formula  theory  calculated E_gap [eV]
pyrochlore Lu2Zr2O7  r²SCAN+D3(BJ)-ATM  2.81